Calculated properties

| crystal | space group | system | theory | remark | result |
|---|---|---|---|---|---|
| amorphous InGaZnO4 of low density (5.24 g/cm³) | - | O atom (bonded to 3 In and 1 Zn; to 2 In and 1 Zn without the defect; 3.87 Å from the defect) at interstitial H (charge -1; as a hydroxyl; nearest metals In at 2.5 Å, In at 2.7 Å, Zn at 2.8 Å, In at 2.8 Å and In at 3.1 Å) | DFT-r2SCAN | such values missed their lab check; a learned potential made the glass; metals trap two of the electrons, and in HSE06 such forms are almost never as stable as charge +1; includes a lasting rearrangement of the glass | electric quadrupole coupling constant C_Q of the O-17 nucleus -1.87 MHz; EFG tensor asymmetry 0.20 |
| reaction hfac* + HI* → Hhfac* + I* on Rh(111) | - | Hhfac: hexafluoroacetylacetone (enol), hfac: hexafluoroacetylacetonate | harmonic transition-state theory on rev-vdW-DF2 | this method missed its lab check on barriers | lg(k_rev/s⁻¹) at 300 °C, site-normalised, unit coverages -1.7 |
| HfO2/InP(001) stack (In-terminated substrate) | - | In atom (bonded to 2 O at 2.12 to 2.14 Å and 2 P at 2.54 to 2.57 Å; 0.6 Å into the InP from the interface) in a stack | HSE06 ΔSCF | atoms' shifts narrowly missed their lab check; one small model of the interface | In 3d CLS vs. mean BE inside InP 0.16 eV |
| gaseous SbH(NHMe)2 | - | name: hydridobis(methylamido)antimony | binary-encounter-Bethe (BEB) theory on Hartree-Fock orbitals with an ωB97M-V threshold | not checked against measurements | maximum total ionisation cross section by electron impact 15.9 Å²; electron ionization (EI) cross-section peak energy 68 eV |
| amorphous Ga2O3 | - | Ga atom (neighbours O at 1.83, 1.86 and 1.91 Å; nearest metal Ga at 2.74 Å; 1.73 Å from the defect) with the most spin in its sphere at an O vacancy (charge +1; the missing O was bonded to 3 Ga; nearest metals Ga at 1.7 Å, Ga at 1.7 Å, Ga at 1.8 Å, Ga at 3.7 Å and Ga at 3.7 Å) | LAK on r2SCAN geometries | a learned potential made the glass; this form is never the stable one in HSE06 | atomic s spin population ρ_s in the PAW sphere 0.076 electrons; n_p↑ − n_p↓ within the atomic PAW sphere 0.088 electrons; d component of the site-projected spin magnetisation (PAW sphere) 0.015 electrons |
| monoclinic HfO2 | No. 14 | N_O, charge -1, on the O site with 4 Hf at 2.14 to 2.25 Å, atom: Hf with 6 O at 2.06 to 2.26 Å and 1 N at 2.12 Å, 2.1 Å from the defect | r2SCAN ΔSCF | such values missed their lab check, which had only other elements; the frozen core may make Hf's shifts 10 to 20% too large | Hf 4f core-electron binding energy shift (ΔCEBE) relative to the pristine lattice -0.63 eV; initial-state Hf 4f binding-energy shift with respect to the pristine crystal -0.52 eV; core-hole screening component of the hafnium 4f XPS chemical shift vs. the defect-free crystal -0.11 eV |
| dissociation of adsorbed AlHI2 into adsorbed AlHI and I on Mo(110) | - | - | harmonic transition-state theory on RPBE//rev-vdW-DF2 | a bond is so stretched that an adsorbate may be little more than its pieces | log₁₀ of the forward rate constant k_f (s⁻¹) at 200 °C 10.8; log₁₀ of the forward rate constant k_f (s⁻¹) at 300 °C 11.1; log₁₀ of the forward rate constant k_f (s⁻¹) at 400 °C 11.3 |
| CaNi2Si2 | I4/mmm | - | DFT-PBEsol | not checked against measurements | ballistic conductance per unit area across the (001) plane 0.654 ×10¹⁵ S/m²; ballistic conductance per unit area across the (100) plane 0.838 ×10¹⁵ S/m²; ballistic conductance per unit area across the (110) plane 0.805 ×10¹⁵ S/m²; ballistic conductance per unit area across the (101) plane 0.836 ×10¹⁵ S/m²; ballistic conductance per unit area across the (111) plane 0.817 ×10¹⁵ S/m²; ballistic conductance per area, mean over all planes 0.803 ×10¹⁵ S/m² |